DFT results

Crystal  Symmetry  Method  Tuned SR EXX fraction [%]  Spread Ω of the Wannier function used in the optimal tuning [Å²]
2D layered perovskite cesium antimony iodide  -  an optimally tuned hybrid (PBE-based)  41.2  2.54
BaCu2S2  I4/mmm  an optimally tuned hybrid (PBE-based)  25.7  0.66
Na3CdOF3  P4/mmm  an optimally tuned hybrid (PBE-based)  22.8  1.16
W9Se13S17  P1  an optimally tuned hybrid (PBE-based)  31.7  2.10